| Crystal | Case | Functional | Remark | Shortest Si-Ni bond distance [Å] | Largest bonded Si–Ni distance [Å] | d_Si-Si [Å] | Si–Hf bond length to the adsorbate [Å] |
|---|---|---|---|---|---|---|---|
| clean (010)-oriented NiSi surface (Pnma convention, b shorter than a and c) | surface Si atom (bonded to 4 Ni and Si, and to Hf of the adsorbate; 0.2 Å above the adsorbate-free surface's top heavy atom) beside intact adsorbed Hf(NMe2)4, θ = 0.44 nm⁻² | r2SCAN+rVV10 | the thin slab distorts; the surface is metastable, as it has a lower form; partly dissociated, with a bond stretched by over 18% | 2.28 | 2.46 | 2.49 | 2.96 |